Simulation summary

Calculations on the point defect Sb_Ge in CdAg2GeTeSe3 (space group Cm, no. 8) with r2SCAN+rVV10 with HSE06 band edges yield a (+1/0) donor level above the valence band of 0.47 eV and a (+1/0) donor level below the conduction band of 0.23 eV.

Calculations on W vacancy in W7MoSe16 (space group P-6m2) (site 1a at 0 0 0) with HSE06 hybrid DFT yield a (+1/0) donor level above the valence band of 0.01 eV, a (+1/0) donor level below the conduction band of 1.47 eV, a (0/−1) acceptor level above the valence band of 0.52 eV, a (0/−1) acceptor level below the conduction band of 0.96 eV, a (−1/−2) double acceptor level above the valence band of 1.11 eV and a (−1/−2) double acceptor level below the conduction band of 0.38 eV.

With HSE06 hybrid DFT, we obtain for a statistically disordered mixed crystal of Lu0.125Al1.875O3 (space group R-3c, no. 167) a bandgap calculated with spin–orbit coupling (SOC) of 7.28 eV, a theoretical band-gap bowing of 6.86 eV and a bowing parameter b (with SOC) of 11.34 eV.

Calculations on the (10-14) surface of RbTmS2 (space group R-3m) (ending in S over RbTm) with r2SCAN+rVV10 yield a surface energy per unit area of 0.53 J/m2.

With r2SCAN meta-GGA, we obtain for a (111)-oriented surface of GaCr3C (space group Pm-3m, no. 221) (a half-occupied layer of C termination above Cr3Ga) a C surface-atom displacement along the outward normal, referenced to the slab center of -0.07 Å.

Calculations on perovskite copper selenite with r2SCAN meta-GGA yield an energy above the hull (EAH) of 16 meV atom⁻¹, a cohesion energy of 3.76 eV atom⁻¹ and a mass density of 5.37 g/cm^3.

With HSE06 hybrid DFT, we obtain for the point defect Pb_C in 4H-silicon carbide (site 2b at 1/3 2/3 0.44) a PL FWHM (300 K, electron capture, initial charge +1) of 0.45 eV.

With r2SCAN meta-GGA, we obtain for Lu on Hf's site next to Sr on Hf's site in monoclinic HfO2 (space group P21/c) a metastable (−2/−3) triple acceptor level above the valence band of 0.81 eV.

With HSE06 hybrid DFT, we obtain for the (310) surface of Bi12SnO20 (space group I23) (ending in Bi (out of Bi2O4) over half a plane of O, O, 2 O, half a plane of O, BiO4 (out of Bi2O4) and Bi2O, from the bulk band edges) an ionization potential (IP) of 5.77 eV.

Calculations on a (110)-oriented surface of TiZrN2 (space group P4/mmm, no. 123) (TiZrN2 termination above TiZrN2) with r2SCAN meta-GGA yield a mean of the two principal surface stresses (tension positive) of 3.3 N/m.

With r2SCAN meta-GGA, we obtain for a hole trapped by its own lattice distortion in Cr2BiAgO8 (space group I-4, no. 82) (remark: By its imaginary polar vibration the perfect crystal would distort at 0 K, and these numbers are for the undistorted form) a trapping energy of 0.42 eV, a trap level above the valence band edge of 1.00 eV, a distortion energy E_dist of 0.58 eV and a hopping activation energy Ea of 0.15 eV.

With r2SCAN meta-GGA, we obtain for a (100)-oriented surface of Sn3AuCa4 (space group P4/mmm, no. 123) (a half-occupied layer of Ca termination above AuSn3) an E_vac − EF of 2.73 eV.